formula & space group & method & E$_{hull}$ [meV/atom] & cohesive energy [eV atom⁻¹] & crystal density [g cm⁻³] \\
\hline
Rb3ClF2 & Immm & r²SCAN+rVV10 & 37 & 3.60 & 3.37 \\